First-principles data

1. the gas-phase dissociative ionization e⁻ + ZnH(SMe) → Zn(SMe) + H⁺ + 2 e⁻: r2SCAN-D4//ωB97X-D3(BJ) (remark: not checked against measurements) thermodynamic threshold (T = 0 K) 16.85 eV
2. β-Si3N4(0001) with 6.0 OH and 6.0 NH per nm², (1,3-cyclohexadiene)(p-cymene)ruthenium adsorbed, 1.50 nm² cell: r2SCAN+rVV10 (remark: the slab has a lower form) adsorption-induced dipole moment per cell, positive if its positive end points away from the surface 0.77 e Å, adsorption-energy ZPE correction 0.04 eV, ΔS_ads^harm at 250 °C, 1 bar -205 J/(mol K)
3. gas-phase ion-pair formation e⁻ + Y(EtCp) → Y⁺ + EtCp⁻ + e⁻: B2GP-PLYP-D3(BJ)//ωB97X-D3(BJ) (remark: not checked against measurements; a ground state's spin is unsure) thermodynamic threshold (T = 0 K) 8.58 eV
4. dangling bond on an As atom bonded to one Al, one Ga and one In, near the interface of Al₂O₃ with As-terminated In₀.₅Ga₀.₅As(001), 1.1 Å into the In0.5Ga0.5As from interface 1, the upper As-terminated (001) face of In0.5Ga0.5As against Al2O3, total charge 0, reaction: As• + H2 → As-H + H: RPBE (remark: one path at one site in one model; the released atom ends up bonded, not free; not checked against measurements) forward reaction barrier 0.70 eV, activation energy for the reverse reaction, E_a,r 0.87 eV, reaction energy (negative = exothermic) -0.17 eV
5. gaseous NiO2⁺, doublet, cation of: nickel dioxide: r2SCAN-D4//ωB97X-D3(BJ) electronic energy of the sextet relative to the doublet -0.01 eV
6. loss of one H atom from adsorbed CH₃NH to the surface, forming CH₃N* and H*, on Si-terminated CoSi₂(111): harmonic transition-state theory on RPBE//rev-vdW-DF2 log10 of the forward rate constant in s⁻¹ at 200 °C -0.7, log10 of the forward rate constant in s⁻¹ at 300 °C 1.8, log10 of the forward rate constant in s⁻¹ at 400 °C 3.6, log10 k_b (s⁻¹ per site, unit coverages) at 300 °C 6.0
7. clean (110) facet of W, inhibitor layer of (dimethylamino)trimethylsilane (bound by SiMe3(NMe2) → SiC5H14N* + ½ H2), A = 1.48 nm² per cell: optB88-vdW//r2SCAN+rVV10 (remark: r2SCAN+rVV10 missed its lab check on layers' densities and losses; its electronic state is in doubt) ΔE_rxn per added molecule, 2 → 2.7 nm⁻² -0.10 eV
8. amorphous Al₂O₃ capped with amorphous HfO₂, O atom (bonded to 3 Hf at 2.06 to 2.22 Å; 3.3 Å from the defect's centre; 2.6 Å into the amorphous HfO2 from the interface) at an O vacancy (charge +2; 0.3 Å into the amorphous Al2O3 from the interface) in a stack: PBEsol ΔSCF on HSE06 geometries (remark: atoms' shifts narrowly missed their lab check; one small model of the interface; includes a wider rearrangement of the stack; atoms move off their sites; the defect has rebonded away from its first site) final-state contribution to the O 1s core-level shift relative to the mean line inside defect-free amorphous HfO₂ 0.01 eV
9. H/Si₀.₅Ge₀.₅(100)-(2×1) with two H per dimer, one on each atom, surface Si atom (bonded to Si and 2 Ge, and to C of the adsorbate; level with the adsorbate-free surface's top heavy atom) beside reacted C2H4 (turned into C2H5 (with H from the slab, on Si)), surface concentration Γ = 0.82 nm⁻²: HSE06 ΔSCF on r2SCAN+rVV10 geometries (remark: one random arrangement of the alloy; other products may be lower) Si 2p3/2 BE (vs. E_vac of the adsorbate-free surface, one-point calibration to experiment) 104.17 eV, silicon 2p3/2 core-electron binding energy shift (ΔCEBE) from the same level in the substrate 0.17 eV
10. Cs-atom interstitial in amorphous SiCN:H film material with hydrogen concentration of 39 at.%, defect charge +1, ensemble average over cells: r2SCAN (remark: the glass is a bond-switching model) Bader charge on the cesium (Cs) atom at the migration transition state 0.87 e, total magnetization at the diffusion saddle point 0 Bohr magnetons, d_NN(Cs) at the migration transition state 2.53 angstrom, elastic strain energy of the glass network at the migration transition state 0.69 eV
11. aqueous Si–N hydrolysis (cluster: Si(CH₃)₃-NHSiH₃, model for: SiCN, reagent: H2O, assisting species: H₃PO₄), with 3 extra water molecules treated explicitly, 1 mol L⁻¹ etchant, direct pathway involving no adduct: PBE0-D3(BJ)/SMD//B3LYP-D4 (remark: this method missed its lab check; ωB97M-V's Si-N barriers are far below those from measured etch rates) Gibbs energy of activation at 25 °C taken as the largest increase from the reactants or any preceding minimum 50.5 kJ mol⁻¹, log10 of the pseudo-first-order Eyring rate constant per bond in s⁻¹ at 25 °C and 1 mol/L etchant 3.9
12. non-crystalline In–Ga–Zn oxide with [In]:[Ga]:[Zn] = 2:1:2, no defects introduced: r2SCAN (remark: such values missed their lab check; a learned potential made the glass) mean size of the quadrupole coupling C_Q of ⁶⁷Zn (highest of 4 quenched samples) 24.0 MHz, scatter (1σ) of the mean size of the quadrupole coupling C_Q of ⁶⁷Zn (over 4 quenched samples) 1.9 MHz, mean size of the quadrupole coupling C_Q of ⁷¹Ga (mean over 4 quenched samples) 16.1 MHz, mean size of the quadrupole coupling C_Q of ⁷¹Ga (lowest of 4 quenched samples) 15.6 MHz, mean size of the quadrupole coupling C_Q of ⁷¹Ga (highest of 4 quenched samples) 17.2 MHz, scatter (1σ) of the mean size of the quadrupole coupling C_Q of ⁷¹Ga (over 4 quenched samples) 0.7 MHz
13. non-crystalline In–Ga–Zn oxide with [In]:[Ga]:[Zn] = 1:3:2, Ga atom (bonded to 4 O at 1.83 to 1.90 Å) (the higher in coupling of 2 such), pristine structure from quench run 1: r2SCAN (remark: such values missed their lab check; a learned potential made the glass) ⁷¹Ga quadrupolar coupling constant C_Q 14.3 MHz, quadrupole asymmetry parameter η 0.65
14. clean (111) facet of Pt, MoO2Cl2 adsorbed on a full inhibitor layer of acetylacetone (enol) (bound by Hacac → C5H7O2* + ½ H2; 2.4 per nm²), A = 1.67 nm² per cell: r2SCAN+rVV10 (remark: not checked against measurements) molecular adsorption energy (negative if bound) -0.77 eV
15. [Bi(NH₃)₂(H₂O)₆]³⁺ dissolved in water, eight-coordinate dodecahedral, singlet spin state: B3LYP-D4/C-PCM with no outer waters harmonic wavenumber of the highest-frequency mode 3829 1/cm
16. Sn on S's site in free-standing monolayer 1T-SnS2: dielectric-dependent range-separated hybrid r2SCAN (remark: the same atoms are lower as another defect; such values missed their lab check) (2+/+) double donor level above the valence band 1.28 eV, (2+/+) double donor level below the conduction band 2.30 eV, ε(+2/+1) − E_vac -6.74 eV, (+/0) donor level above the valence band 1.90 eV, (+/0) donor level below the conduction band 1.69 eV, ε(+1/0) − E_vac -6.13 eV